vdW-DF3-opt1 run on BaRu2AsP [I4mm], Pb at the As position, 1 out of 5 finished: electronic DOS in a window of about ±0.4 eV centered on the Fermi energy = 0.417 states/eV per atom